Computed values

With harmonic transition-state theory on optB88-vdW//rev-vdW-DF2, we obtain for the reaction Cu(hfac)2* → Cu(CF3C(O)CC(CF3)O)(hfac)* + H* on Al-terminated θ-CuAl2(001) precovered with 0.5 hfac per nm² (1.83 nm² cell, hfac: hexafluoroacetylacetonate) (remark: the same calculation in rev-vdW-DF2 missed its lab check on clean surfaces' barriers; an adsorbed state may be short-lived; it may split as it lands; the surface itself rearranges; may be too fast, as any rise to the separated fragments isn't counted) a log10 of the forward rate constant in s⁻¹ (200 °C) of -10.3, a log10 of the forward rate constant in s⁻¹ (300 °C) of -6.1 and a log10 of the forward rate constant in s⁻¹ (400 °C) of -3.2.
Calculations on Ti(N(CH3)2)2Cl2* + Al(CH3)3* → Ti(N(CH3)2)2Cl* + Al(CH3)3Cl* on the Al-terminated γ-TiAl(110) surface with harmonic transition-state theory on r2SCAN+rVV10//rev-vdW-DF2 (remark: the same calculation in rev-vdW-DF2 missed its lab check on barriers; the saddle is only one stage's, and another may be higher; DFT didn't follow the whole path; the slab's lower magnetic state isn't used) yield a log10 of the forward rate constant in s⁻¹ (200 °C, per site at unit coverages) of 3.0, a log10 of the forward rate constant in s⁻¹ (300 °C, per site at unit coverages) of 5.0, a log10 of the forward rate constant in s⁻¹ (400 °C, per site at unit coverages) of 6.4 and a log10 of the backward rate constant in s⁻¹ (300 °C, per site at unit coverages) of 8.1.
Calculations on the reaction Ru(CH3C(CH2)CC(CH2)CH3)(EtCp)* → Ru(EtCp)* + CH3C(CH2)CC(CH2)CH3* on Ru(10-11) with harmonic transition-state theory on r2SCAN+rVV10//rev-vdW-DF2 (remark: the same calculation in rev-vdW-DF2 missed its lab check on barriers) yield a log10 of the forward rate constant in s⁻¹ (200 °C) of 9.8, a log10 of the forward rate constant in s⁻¹ (300 °C) of 10.4, a log10 of the forward rate constant in s⁻¹ (400 °C) of 10.8 and a log10 of the backward rate constant in s⁻¹ (300 °C, per site at unit coverages) of 3.3.
Calculations on the reaction CH3NH2* → CH3NH* + H* on Mo(111) with harmonic transition-state theory on optB88-vdW//rev-vdW-DF2 (remark: the same calculation in rev-vdW-DF2 missed its lab check on barriers) yield a log10 of the forward rate constant in s⁻¹ (200 °C) of 5.6, a log10 of the forward rate constant in s⁻¹ (300 °C) of 6.8, a log10 of the forward rate constant in s⁻¹ (400 °C) of 7.6, a log10 of the backward rate constant in s⁻¹ (300 °C, per site at unit coverages) of 0.1 and a log10 of the reaction probability per collision from the gas (300 °C) of 0.0.
With harmonic transition-state theory on optB88-vdW//rev-vdW-DF2, we obtain for conversion of surface-bound cyclo[CCHCHCHCHCH] to cyclo[CCCHCHCHCH] by O adatoms, with OH* as co-product, on Ir(211) (remark: the same calculation in rev-vdW-DF2 missed its lab check on barriers) a log10 of the forward rate constant in s⁻¹ (200 °C, per site at unit coverages) of -2.0, a log10 of the forward rate constant in s⁻¹ (300 °C, per site at unit coverages) of 0.7, a log10 of the forward rate constant in s⁻¹ (400 °C, per site at unit coverages) of 2.6 and a log10 of the backward rate constant in s⁻¹ (300 °C, per site at unit coverages) of 2.6.
With harmonic transition-state theory on optB88-vdW//rev-vdW-DF2, we obtain for the reaction Co(acac)* + H* → Co* + Hacac* on Co/Si-terminated CoSi(100) (Hacac: acetylacetone (enol), acac: acetylacetonate) (remark: the same calculation in rev-vdW-DF2 missed its lab check on barriers; the saddle is only one stage's, and another may be higher; DFT didn't follow the whole path) a log10 of the forward rate constant in s⁻¹ (200 °C, per site at unit coverages) of -7.9, a log10 of the forward rate constant in s⁻¹ (300 °C, per site at unit coverages) of -4.3, a log10 of the forward rate constant in s⁻¹ (400 °C, per site at unit coverages) of -1.8 and a log10 of the backward rate constant in s⁻¹ (300 °C, per site at unit coverages) of 3.6.
With harmonic transition-state theory on rev-vdW-DF2, we obtain for surface decomposition of C2H5* to C2H4* + H* on the Si termination of TiSi2(111) in the C54 phase (remark: this method missed its lab check on barriers) a log10 of the forward rate constant in s⁻¹ (200 °C) of -0.8, a log10 of the forward rate constant in s⁻¹ (300 °C) of 1.4, a log10 of the forward rate constant in s⁻¹ (400 °C) of 3.0 and a log10 of the backward rate constant in s⁻¹ (300 °C, per site at unit coverages) of 4.5.
Calculations on the dissociation step *CHC(O)O → *CO2 + *CH on the (211) facet of Rh with harmonic transition-state theory on r2SCAN+rVV10//rev-vdW-DF2 (remark: the same calculation in rev-vdW-DF2 missed its lab check on barriers; the slab's lower magnetic state isn't used) yield a log10 of the forward rate constant in s⁻¹ (200 °C) of 6.3, a log10 of the forward rate constant in s⁻¹ (300 °C) of 7.5, a log10 of the forward rate constant in s⁻¹ (400 °C) of 8.4 and a log10 of the backward rate constant in s⁻¹ (300 °C, per site at unit coverages) of -0.4.
With harmonic transition-state theory on RPBE//rev-vdW-DF2, we obtain for the elementary step CH2CHCHO* + O* → CHCHCHO* + OH* on Cu(111) a log10 of the forward rate constant in s⁻¹ (200 °C, per site at unit coverages) of 4.6, a log10 of the forward rate constant in s⁻¹ (300 °C, per site at unit coverages) of 6.2, a log10 of the forward rate constant in s⁻¹ (400 °C, per site at unit coverages) of 7.2 and a log10 of the backward rate constant in s⁻¹ (300 °C, per site at unit coverages) of 3.7.
Calculations on H2(a) + F(a) → HF(a) + H(a) on W(110) with harmonic transition-state theory on rev-vdW-DF2 (remark: this method missed its lab check on barriers) yield a log10 of the forward rate constant in s⁻¹ (200 °C, per site at unit coverages) of 3.8, a log10 of the forward rate constant in s⁻¹ (300 °C, per site at unit coverages) of 5.3, a log10 of the forward rate constant in s⁻¹ (400 °C, per site at unit coverages) of 6.3 and a log10 of the backward rate constant in s⁻¹ (300 °C, per site at unit coverages) of 10.1.
Calculations on the reaction PF* → F* + P* on Si-terminated hexagonal MoSi2(10-11) with harmonic transition-state theory on r2SCAN+rVV10//rev-vdW-DF2 (remark: the same calculation in rev-vdW-DF2 missed its lab check on barriers) yield a log10 of the forward rate constant in s⁻¹ (200 °C) of 7.4, a log10 of the forward rate constant in s⁻¹ (300 °C) of 8.4, a log10 of the forward rate constant in s⁻¹ (400 °C) of 9.0 and a log10 of the backward rate constant in s⁻¹ (300 °C, per site at unit coverages) of -5.0.
Calculations on the reaction Ir(C2H4)(Cp)* → Ir(Cp)* + C2H4* on Si-terminated IrSi(011) (axes b < a < c) with harmonic transition-state theory on optB88-vdW//rev-vdW-DF2 (remark: the same calculation in rev-vdW-DF2 missed its lab check on barriers) yield a log10 of the forward rate constant in s⁻¹ (200 °C) of 5.1, a log10 of the forward rate constant in s⁻¹ (300 °C) of 6.4, a log10 of the forward rate constant in s⁻¹ (400 °C) of 7.3 and a log10 of the backward rate constant in s⁻¹ (300 °C, per site at unit coverages) of -0.1.
With harmonic transition-state theory on r2SCAN+rVV10//rev-vdW-DF2, we obtain for cleavage of bromine from surface-bound Al(CH3)3Br, with Al(CH3)3 and Br both staying adsorbed, on Al3Ti(110) terminated by aluminum (remark: the same calculation in rev-vdW-DF2 missed its lab check on barriers; only an estimate, as no saddle converged) a log10 of the forward rate constant in s⁻¹ (200 °C) of 11.0, a log10 of the forward rate constant in s⁻¹ (300 °C) of 11.5, a log10 of the forward rate constant in s⁻¹ (400 °C) of 11.8 and a log10 of the backward rate constant in s⁻¹ (300 °C, per site at unit coverages) of 8.3.
With harmonic transition-state theory on RPBE//rev-vdW-DF2, we obtain for loss of one F atom from adsorbed SiFI to the surface, forming SiI* and F*, on Si-terminated WSi2(112) in the tetragonal phase a log10 of the forward rate constant in s⁻¹ (200 °C) of 4.8, a log10 of the forward rate constant in s⁻¹ (300 °C) of 6.2, a log10 of the forward rate constant in s⁻¹ (400 °C) of 7.2 and a log10 of the backward rate constant in s⁻¹ (300 °C, per site at unit coverages) of 2.7.
Calculations on cyclo[C(CH3)(SiI)CHCHCHCH]* → cyclo[C(CH3)(Si)CHCHCHCH]* + I* on Si-terminated PtSi(011) (b < a < c) with harmonic transition-state theory on RPBE//rev-vdW-DF2 (remark: the saddle has no imaginary mode on a rigid slab) yield a log10 of the forward rate constant in s⁻¹ (200 °C) of 12.4, a log10 of the forward rate constant in s⁻¹ (300 °C) of 12.4, a log10 of the forward rate constant in s⁻¹ (400 °C) of 12.4 and a log10 of the backward rate constant in s⁻¹ (300 °C, per site at unit coverages) of 6.4.
Calculations on the transfer of HN(CH3)2 from adsorbed Mo(HN(CH3)2)(NH) to the Mo/N-terminated β-Mo2N(001) surface to leave adsorbed Mo(NH) with harmonic transition-state theory on optB88-vdW//rev-vdW-DF2 (remark: the same calculation in rev-vdW-DF2 missed its lab check on barriers) yield a log10 of the forward rate constant in s⁻¹ (200 °C) of 0.6, a log10 of the forward rate constant in s⁻¹ (300 °C) of 2.8 and a log10 of the forward rate constant in s⁻¹ (400 °C) of 4.3.
With harmonic transition-state theory on RPBE//rev-vdW-DF2, we obtain for cleavage of fluorine from surface-bound SiCl2F2, with SiCl2F and F both staying adsorbed, on NiSi2(111) terminated by silicon (remark: DFT didn't follow the whole path; the reactant is unbound in this method, so this means little) a log10 of the forward rate constant in s⁻¹ (200 °C) of -0.7, a log10 of the forward rate constant in s⁻¹ (300 °C) of 1.5 and a log10 of the forward rate constant in s⁻¹ (400 °C) of 3.1.
Calculations on the reaction Al(acac)Cl* → Al(acac)* + Cl* on Al/Sc-terminated Al3Sc(111) (acac: acetylacetonate) with harmonic transition-state theory on r2SCAN+rVV10//rev-vdW-DF2 (remark: the same calculation in rev-vdW-DF2 missed its lab check on barriers; an earlier saddle may be higher) yield a log10 of the forward rate constant in s⁻¹ (200 °C) of 8.5, a log10 of the forward rate constant in s⁻¹ (300 °C) of 9.3, a log10 of the forward rate constant in s⁻¹ (400 °C) of 9.9 and a log10 of the backward rate constant in s⁻¹ (300 °C, per site at unit coverages) of 10.1.
Calculations on TiHNCl* → TiHCl* + N* on TiN(100) (N/Ti-terminated) with harmonic transition-state theory on r2SCAN+rVV10//rev-vdW-DF2 (remark: the same calculation in rev-vdW-DF2 missed its lab check on barriers) yield a log10 of the forward rate constant in s⁻¹ (200 °C) of -20.0, a log10 of the forward rate constant in s⁻¹ (300 °C) of -14.3, a log10 of the forward rate constant in s⁻¹ (400 °C) of -10.2 and a log10 of the backward rate constant in s⁻¹ (300 °C, per site at unit coverages) of 11.7.
Calculations on the surface reaction CHOH_ads → HCO_ads + H_ads on single-crystal Ni(111) with harmonic transition-state theory on optB88-vdW//rev-vdW-DF2 (remark: the same calculation in rev-vdW-DF2 missed its lab check on barriers) yield a log10 of the forward rate constant in s⁻¹ (200 °C) of 7.5, a log10 of the forward rate constant in s⁻¹ (300 °C) of 8.5, a log10 of the forward rate constant in s⁻¹ (400 °C) of 9.3 and a log10 of the backward rate constant in s⁻¹ (300 °C, per site at unit coverages) of 3.3.
With harmonic transition-state theory on r2SCAN+rVV10//rev-vdW-DF2, we obtain for CHCHC* → CHCC* + H* on the Sc/Si-terminated ScSi(010) surface (lattice constants c < a < b) (remark: the same calculation in rev-vdW-DF2 missed its lab check on barriers) a log10 of the forward rate constant in s⁻¹ (200 °C) of -3.4, a log10 of the forward rate constant in s⁻¹ (300 °C) of -0.5 and a log10 of the forward rate constant in s⁻¹ (400 °C) of 1.6.
With harmonic transition-state theory on r2SCAN+rVV10//rev-vdW-DF2, we obtain for cleavage of hydrogen from surface-bound TaHF4, with TaF4 and H both staying adsorbed, on Al3Ta(110) terminated by aluminum (remark: the same calculation in rev-vdW-DF2 missed its lab check on barriers) a log10 of the forward rate constant in s⁻¹ (200 °C) of 10.1, a log10 of the forward rate constant in s⁻¹ (300 °C) of 10.7, a log10 of the forward rate constant in s⁻¹ (400 °C) of 11.1 and a log10 of the backward rate constant in s⁻¹ (300 °C, per site at unit coverages) of 12.8.
Calculations on the elementary step SiClOCH(CH2N(CH3)2)(CH3)* → dmap* + SiCl* on NiSi(111) with Ni/Si termination (dmap: 1-dimethylamino-2-propoxide) with harmonic transition-state theory on rev-vdW-DF2 (remark: this method missed its lab check on barriers; the saddle has no imaginary mode on a rigid slab; the barrier may be too low, as DFT didn't follow the whole path) yield a log10 of the forward rate constant in s⁻¹ (200 °C) of 10.2, a log10 of the forward rate constant in s⁻¹ (300 °C) of 10.6, a log10 of the forward rate constant in s⁻¹ (400 °C) of 10.9 and a log10 of the backward rate constant in s⁻¹ (300 °C, per site at unit coverages) of 5.6.
Calculations on the elementary step CoCl2* + Al* → AlCl* + CoCl* on Co(0001) with harmonic transition-state theory on r2SCAN+rVV10//rev-vdW-DF2 (remark: the same calculation in rev-vdW-DF2 missed its lab check on barriers; the saddle has no imaginary mode on a rigid slab; the saddle is only one stage's, and another may be higher; DFT didn't follow the whole path) yield a log10 of the forward rate constant in s⁻¹ (200 °C, per site at unit coverages) of 12.8, a log10 of the forward rate constant in s⁻¹ (300 °C, per site at unit coverages) of 12.8, a log10 of the forward rate constant in s⁻¹ (400 °C, per site at unit coverages) of 12.8 and a log10 of the backward rate constant in s⁻¹ (300 °C, per site at unit coverages) of 5.5.